| formula | symmetry | functional | remark | ΔH_mix relative to InN (Fm-3m) and ScN (Fm-3m) [meV atom⁻¹] |
|---|---|---|---|---|
| ordered Sc0.25In0.75N | #221 | WC | doubtful: it includes the strain energy of another functional's geometry | 57.77 |